We ran r2SCAN-D4//ωB97X-D3(BJ) on the gas-phase dissociative ionization e⁻ + Ir(acac)(cod) → Ir(cod)⁺ + acac + 2 e⁻ (acac: acetylacetonato, cod: 1,5-cyclooctadiene) (remark: not checked against measurements) and found that its 0 K thermochemical limit for the reaction is 10.96 eV. We ran HSE06-D3(BJ) on r2SCAN+rVV10 geometries on an antiparallel bilayer of CdI2-type ZnCl2 on H-MoTe2 midway between AbA BaC and AbA CbA stacking (sites lettered from the bottom, anions in capitals, strained to a common lattice) (remark: not checked against measurements) and found that its electrostatic potential difference (vacuum above minus vacuum below) is 116.0 mV. When the point defect Zr(Ga) in corundum-type gallia (+1 charge state, 1 × 10²⁰ defects per cm³, excluding scattering by free carriers, isotropic average) is calculated with HSE06 (partly with r2SCAN force constants) + T-matrix and Boltzmann transport (remark: the same calculation in r2SCAN missed its lab check on dopants that give free carriers; the defect's scattering is probably a little low), the lattice thermal conductivity κ_L at 300 K for a boundary mean free path of 20 nm is 5.40 W m⁻¹ K⁻¹, the lattice thermal conductivity κ_L at 300 K for a boundary mean free path of 100 nm is 8.10 W m⁻¹ K⁻¹ and the lattice thermal conductivity κ_L at 300 K for a boundary mean free path of 1000 nm is 11.7 W m⁻¹ K⁻¹. We ran r²SCAN on an O atom (bonded to 1 In and 2 Ga; 2.49 Å from the defect) at an O vacancy holding two H (charge 0; as two H on metals; the missing O was bonded to 1 In and 3 Ga; nearest metals Ga at 2.1 Å, Ga at 2.1 Å, In at 2.3 Å, Ga at 2.8 Å and In at 3.5 Å) in amorphous In-Ga oxide (In:Ga = 1:5) (remark: not checked against measurements; a learned potential made the glass; with the core hole its sign may differ) and found that its initial-state O 1s core-level shift (CLS) from the mean O binding energy in the defect-free film is -0.17 eV and its O 1s binding energy shift without final-state effects, relative to the same atom in the absence of the defect is -0.14 eV.